Formula & System & Method & Remark & Result \\
\hline
clean Cu(111) surface & C atom (bonded to H, 2 C and Zr; one of 5 alike) of intact adsorbed ZrCp(NMe2)3, surface concentration Γ = 0.67 nm⁻² & r2SCAN ΔSCF on r2SCAN+rVV10 geometries & not checked against measurements & initial-state part of the C 1s shift (relative to C bonded to H, 2 C and Zr in gaseous ZrCp(NMe2)3, after adding the adsorbate-free surface's work function) 1.80 eV \\
clean Co(0001) surface & C atom (bonded to 3 H and C) of intact adsorbed butanal, surface concentration Γ = 1.19 nm⁻² & r2SCAN ΔSCF on r2SCAN+rVV10 geometries & not checked against measurements & initial-state part of the C 1s shift (relative to C bonded to 3 H and C in gaseous butanal, after adding the adsorbate-free surface's work function) 0.74 eV \\
Ru(0001) surface with a monolayer of hydrogen adsorbed at fcc hollow sites & C atom (in a molecule with no bond to the surface; bonded to 3 C and Ru; one of 2 alike) of intact adsorbed Ru(EtCp)2, surface concentration Γ = 0.99 nm⁻² & r2SCAN ΔSCF on r2SCAN+rVV10 geometries & not checked against measurements & initial-state part of the C 1s shift (relative to C bonded to 3 C and Ru in gaseous Ru(EtCp)2, after adding the adsorbate-free surface's work function) 0.37 eV \\